DFT results

| Crystal | Symmetry | System | Method | Atomic volume [Å³ per atom] |
|---|---|---|---|---|
| CdAl₄As₄S | R3m, No. 160 | -1% biaxial strain in the (10-10) plane | SevenNet-l3i5 (machine-learned potential) | 23.7 |